DFT results

| formula | symmetry | functional | enthalpy of formation [eV atom⁻¹] |
|---|---|---|---|
| Sc$_4$SbTe$_4$ | C2/m | hybrid DFT (HSE06) | -1.38 |